Calculations on CsLiCl2 (P4/nmm) with HSE yield a calculated smallest direct band-gap energy Eg,dir of 6.86 eV and a calculated E_gap with SO coupling of 6.64 eV.
Calculations on C10H18Cl3N2O5Tb (P-1) with HSE (remark: 4f levels left out) yield a calculated smallest direct band-gap energy Eg,dir of 3.92 eV.
With HSE, we obtain for BaZnWF7 (P2_1/c) a calculated smallest direct band-gap energy Eg,dir of 3.24 eV.
With r²SCAN, we obtain for TlCr3Se5 (C2/m) a calculated smallest direct band-gap energy Eg,dir of 0.94 eV and a calculated E_gap with SO coupling of 0.58 eV.